Simulation summary

With r²SCAN+rVV10, we obtain for an orthorhombic (Pca2_1) Hf0.5Zr0.5O2(001) ferroelectric capacitor with O-terminated RuO2(100) electrodes at zero bias (8 cation planes thick, ordered alloy, rutile RuO2 strained to fit the film, abrupt single-domain model, polarization counted from cubic fluorite, with 1 O added for each outermost cation at its top interface, polarized toward the top interface) (remark: not checked against measurements) an out-of-plane strain at the film center relative to bulk with the same in-plane lattice parameters of -0.9 % and an average out-of-plane polar cation–anion displacement in the bulk of 0.29 Å.
Calculations on a tetragonal KNbO3(001) film (space group P4mm) between two short-circuited LaO-terminated LaNiO3(001) electrodes (17 cation planes thick, ending in NbO2, cubic perovskite LaNiO3 strained to fit the film, started as one domain, polarity named as it started) with r²SCAN+rVV10 (remark: not checked against measurements; the film split into two opposed domains, so its polarization and field are only means) yield an out-of-plane strain at the film center relative to bulk with the same in-plane lattice parameters of -1.0 %.